First-principles data

formula, symmetry, system, expt., method, remark, calculated minimum direct energy gap [eV]
TlCdPCl6, P312, -, -, evGW0@PBEsol, -, 4.355
LiNbO3-type MgTiO3, R3c, -1% uniaxial strain along [0001], "unstrained MgTiO3 (geikielite, R-3): band gap 3.7 eV", DD-r2SCANH, -, 5.784
Sr₂ZnO₃, Immm, -, -, DFT-r2SCAN, -, 1.503
HgBe₄S₅, I4̄m2, -, -, vdW-DF-cx, -, 2.020
Pb₂HgSe₂Te, P3̄m1, -, -, WC, doubtful: the gap is so narrow that the bands may be crossed or inverted, 0.700
PbSe, R3m, -, "PbSe (rocksalt, Fm-3m): smallest direct gap 0.29 eV (300 K, direct)", DFT-HSE06, -, 2.194
Rb₂GaF₅, P4/mmm, keeping the K₂GaF₅ lattice, -, DFT-HSE06, -, 8.188
SrSc₂HfO₆, P3̄m1, -, -, DFT (LDA), -, 3.210